Computed values

Formula, Space group, Case, Theory, Result
GaAl3Sb4, P-43m, electrons, PBEsol on HSE06 bands with spin–orbit coupling, total density-of-states effective mass at 300 K 0.14 m0; effective density of states (300 K) 0.13 ×10¹⁹ per cm³; modeled Seebeck coefficient at a carrier concentration of 1 × 10¹⁸ cm⁻³ and 300 K -200 μV/K; highest model-predicted power factor (PF) at 300 K 28 μW/(cm K²); electronic dielectric constant 11.4; static relative permittivity 12.7
BeGeAsP, "I212121, #24", 600 K, DFT (r2SCAN), lattice thermal conductivity along the a axis 21 W/(m K); b-direction phonon thermal conductivity k_ph 21 W/(m K); phonon thermal conductivity parallel to c 20 W/(m K)